Calculated properties

## wurtzite AlN (P63mc), N on Al's site, charge -2, spin 1, about Cs symmetry, nucleus: Al with 4 N at 1.88 to 1.89 Å, 4.47 Å from the atom with the most spin, mean of 2 alike
HSE results
remark: the isotropic part lacks core polarization
²⁷Al principal hyperfine constant Aii (smallest in magnitude): 2.04 MHz
aluminum-27 A-tensor principal value ranked second by magnitude: 2.10 MHz
largest-magnitude principal value of the ²⁷Al hyperfine tensor: 3.20 MHz